DFT results

Compound & Symmetry & Case & Theory & Remark & ω$_{max}$(Γ) [cm^-1] \\
\hline
GaMn$_2$Ta & P4/mmm & - & PET-OMat-S (machine-learned potential) & without LO-TO splitting & 280 \\
tetragonal Ti2Rh2CoCuAl2 & P-4m2 & - & LDA & without LO-TO splitting & 363 \\
Eu$_3$Se$_2$Sn$_2$Te$_3$ & C2/m & - & MACE-MPA-0 (machine-learned potential) & without LO-TO splitting & 127 \\
Mg$_2$O$_4$Pb & C2/m & - & PBEsol & without LO-TO splitting & 596 \\
C$_5$H$_5$N$_3$O & P$\bar{1}$ & at p = 2 GPa & r2SCAN+D3(BJ) & without LO-TO splitting & 3578 \\
AuMg$_4$PdPt$_2$ & R$\bar{3}$m & - & PBEsol & without LO-TO splitting & 301 \\
Al$_6$Nb & C2/m & - & PET-OMAD-S (machine-learned potential) & without LO-TO splitting & 346 \\
GaNTi$_3$ & Cmcm & - & r2SCAN & without LO-TO splitting & 598 \\
GeInSc & Cmcm & - & HSE06 & without LO-TO splitting & 229 \\
Pb$_6$PtSr & P4/mmm & - & MACE-MPA-0 (machine-learned potential) & without LO-TO splitting & 85 \\
Fe$_4$NiPd$_2$Rh & P4/mmm & - & MACE-MPA-0 (machine-learned potential) & without LO-TO splitting & 218 \\
C$_7$H$_3$IN$_4$ & P2$_1$ & at p = 4.5 GPa & PET-OMAD-S+D3(BJ) (machine-learned potential) & without LO-TO splitting & 3156 \\